With r2SCAN meta-GGA, we obtain for V5S9 [Pnma] a net spin moment of 0.5 μ_B/atom.